Calculated properties

Compound, Case, Functional, Remark, "Binding energy relative to interstitial H 6.3 Å into amorphous In3GaZn2O8, bound positive, Fermi level at the amorphous In3GaZn2O8 valence band edge [eV]", "H binding energy relative to interstitial H 6.3 Å into a-In3GaZn2O8, positive if bound, EF at midgap of a-In3GaZn2O8 [eV]", "Binding energy (positive if bound) relative to interstitial H 6.3 Å into the amorphous In3GaZn2O8, Fermi level at the CBM of amorphous In3GaZn2O8 [eV]"
an O vacancy with added H near the interface of amorphous HfO2 on amorphous In3GaZn2O8, 6.4 Å into the amorphous In3GaZn2O8 from interface 1, r2SCAN, one site in one model; a lower structure may be missing; the passivant doesn't stay bonded at the defect; a nearby site is lower; a lower state of another sort isn't counted; not checked against measurements, -0.18, -0.18, -0.18